Calculated properties

Formula; Space group; Case; Functional; Shortest Ir–Ir distance [Å]; Minimum interatomic distance r_min for Ir-Mo pairs [Å]; Shortest Mo–Mo distance [Å]
Mo; #229; random distribution of Ir on the Mo sublattice, 12.0 for every 100 atomic sites of the perfect crystal; GGA-PBEsol; 2.65; 2.52; 2.54